Compound; Symmetry; System; Theory; Work function φ [eV]; measured
TaTi₃N (111) surface; Pm3̄m, No. 221; Ti₃Ta-terminated, with N beneath; r2SCAN; 4.69; -
rutile vanadium(IV) oxide (110) surface; P4₂/mnm, No. 136; O-terminated, with V₂O₂ beneath; r2SCAN; 5.76; VO2 (P21/c): work function = 4.81 eV
Bi₂SnZn (001) surface; I4̄2d, No. 122; terminated by Zn (out of ZnSn), with 2 Bi beneath; r²SCAN+rVV10; 4.77; -
SnCuSbS₄ (101) surface; Imma, No. 74; terminated by a half-occupied layer of Sb, with Cu beneath; r2SCAN; 4.62; -
CuNi₃ (101̄1) surface; P6̄m2, No. 187; Ni-terminated, with Cu beneath; r2SCAN; 4.72; -
LaAuAl3; I4mm; (112) surface, ending in Au over LaAl2; r2SCAN; 3.87; -
IrTiBa₂O₆ (100) surface; Fm3̄m, No. 225; TiIrO₄-terminated, with Ba₂O₂ beneath; r2SCAN; 5.17; -
Cr₂N (chromium heminitride); P3̄1m, No. 162; (101̄0)-oriented surface, Cr₂N-terminated, with Cr₂N and Cr₂N beneath; r2SCAN; 3.96; Cr2N (P-31m): work function = 3.45 eV (film, 298 K, ion-plasma coating on steel, glow-discharge cleaned, contact potential difference)
Ru₂Lu₅O₁₂ (111̄) surface; C2/m, No. 12; Lu-terminated, with 2 O beneath; r2SCAN; 4.67; -
In₂RuLi (100) surface; Fm3̄m, No. 225; terminated by 2 In, with LiRu beneath; r2SCAN; 3.63; -
In₂Te (021) surface; Cmcm, No. 63; In-terminated, with In and Te beneath; r²SCAN+rVV10; 4.13; -
AlNi₂O₄ (111) surface; Fd3̄m, No. 227; Al-terminated, with 4 O beneath; r2SCAN; 5.82; -
AlSc₂YC (001) surface; P4/mmm, No. 123; YAl-terminated, with Sc₂C beneath; r2SCAN; 3.17; -
NiYB₄ (101) surface; I4/mmm, No. 139; terminated by a half-occupied layer of B, with Y beneath; r2SCAN; 3.86; -
Al₅Co₆Fe (021) surface; Cmmm, No. 65; Al-terminated, with Co, Al, Co, Al, Co and Fe beneath; r2SCAN; 4.35; -
Mo₃Nb₂Ta (001) surface; P4/mmm, No. 123; terminated by a half-occupied layer of Nb, with Mo and Nb beneath; r2SCAN; 3.51; -
RuMo₂B₂ (110) surface; Pnnm, No. 58; Ru-terminated, with Mo beneath; r2SCAN; 4.15; -
PdSn3; Cmce; (110) surface, ending in half a plane of Sn over Pd; r2SCAN; 4.20; -
InPt (313̄) surface; C2/m, No. 12; In-terminated, with In and Pt₅In beneath; r2SCAN; 4.58; -
Pt2AuAl; P4/mmm; (001) surface, ending in Au over Pt; r2SCAN; 5.18; -
Al₄FeMn (001) surface; P4/mmm, No. 123; Al-terminated, with Fe beneath; r2SCAN; 3.34; -
Cu₂Co₃Ho (0001) surface; P6/mmm, No. 191; terminated by 3 Co, with HoCu₂ beneath; r2SCAN; 4.68; -
C15 Ir₂Ho (311) surface; -; Ir-terminated, with Ho beneath; r2SCAN; 4.19; -
ScAuAl; P-62c; (10-10) surface, ending in Sc over Sc and 2 Au; r2SCAN; 3.72; -